Computed values

Q: What does r2SCAN on HSE06 geometries give for V<sub>Si</sub> in 4H-carborundum (4H polytype, charge -2, spin 1, on the quasi-cubic site of Si, about Cs symmetry, nucleus: C with 4 Si at 1.87 to 1.91 Å, 2.95 Å from the atom with the most spin, mean of 2 alike) (remark: not fully relaxed)?
A: The local spin population from Voronoi analysis is 0.034 electrons.

Q: What does HSE06 hybrid DFT give for Nb<sub>Si</sub> in diamond cubic elemental silicon (charge 0, spin 1/2, about D2d symmetry, nucleus: Si with 4 Si at 2.35 to 2.36 Å, 4.5 Å from the atom with the most spin, mean of 4 alike)?
A: The local spin population from Voronoi analysis is 0.003 electrons.

Task: estimate the PBEsol on HSE06 geometries result for the N<sub>O</sub>-N<sub>O</sub> complex in corundum (aluminium oxide) (charge +1, spin 1/2, about C1 symmetry, nucleus: Al with 4 O at 1.76 to 2.22 Å and 2 N at 1.86 to 2.05 Å, 2.05 Å from the atom with the most spin).
Answer: local spin population from Voronoi analysis 0.028 electrons

Q: What does DD-PBE0 on HSE06 geometries give for the O<sub>i</sub>-Sn<sub>Si</sub> complex in quartz (silicon(IV) oxide) (No. 154) (charge +1, spin 1/2, about C1 symmetry, nucleus: Si with 4 O at 1.61 to 1.62 Å, 3.67 Å from the atom with the most spin)?
A: The local spin population from Voronoi analysis is 0.000 electrons.

Q: What does r2SCAN on HSE06 geometries give for As<sub>N</sub> in beta-trisilicon tetranitride (No. 176) (charge -1, spin 1/2, on the N site with 3 Si at a mean 1.74 Å, about C1 symmetry, nucleus: Si with 4 N at 1.72 to 1.80 Å and 1 Si at 2.44 Å, 2.44 Å from the atom with the most spin) (remark: this charge is never the stable one)?
A: The local spin population from Voronoi analysis is 0.175 electrons.

Q: What does PBEsol on HSE06 geometries give for a vacancy of O next to a vacancy of Si in HfSiO4 (I41/amd) (charge -1, spin 1/2, about C1 symmetry, nucleus: Si with 4 O at 1.62 to 1.63 Å, 3.74 Å from the atom with the most spin) (remark: this charge is never the stable one)?
A: The local spin population from Voronoi analysis is 0.011 electrons.

Q: What does PBEsol on HSE06 geometries give for Ti<sub>i</sub> in monoclinic hafnium dioxide (No. 14) (charge +3, spin 1/2, about C1 symmetry, nucleus: Hf with 7 O at 2.00 to 2.29 Å, 3.17 Å from the atom with the most spin)?
A: The local spin population from Voronoi analysis is 0.010 electrons.

Q: What does r2SCAN on HSE06 geometries give for F<sub>C</sub> in cubic diamond (carbon) (charge -2, spin 1/2, about Cs symmetry, nucleus: C with 4 C at 1.53 to 1.55 Å, 3.7 Å from the atom with the most spin)?
A: The local spin population from Voronoi analysis is 0.005 electrons.

Task: estimate the PBEsol on HSE06 geometries result for V<sub>Si</sub> in zinc-blende Si<sub>0.5</sub>Ge<sub>0.5</sub> (an ordered alloy, charge -3, spin 1/2, about C2v symmetry, nucleus: Si with 4 Ge at 2.40 to 2.44 Å, 4.47 Å from the atom with the most spin, mean of 4 alike).
Answer: local spin population from Voronoi analysis 0.010 electrons

Q: What does PBEsol on HSE06 geometries give for the V<sub>Ga</sub>-B<sub>Ga</sub> complex in wurtzite gallium mononitride (charge -1, spin 1, about C1 symmetry, nucleus: Ga with 4 N at 1.92 to 1.95 Å, 3.98 Å from the atom with the most spin)?
A: The local spin population from Voronoi analysis is 0.001 electrons.

Task: estimate the r2SCAN on HSE06 geometries result for P<sub>Ga</sub> in ZB gallium monoarsenide (charge +1, spin 1/2, about C3v symmetry, nucleus: P with 4 As at 2.42 to 2.46 Å, part of the defect, 2.46 Å from the atom with the most spin).
Answer: local spin population from Voronoi analysis 0.099 electrons

Task: estimate the r2SCAN on HSE06 geometries result for Ti on Sn's site in rutile SnO2 (P42/mnm) (charge +1, spin 1/2, about C2v symmetry, nucleus: Sn with 6 O at 2.05 to 2.09 Å, 4.83 Å from the atom with the most spin, mean of 4 alike).
Answer: local spin population from Voronoi analysis 0.000 electrons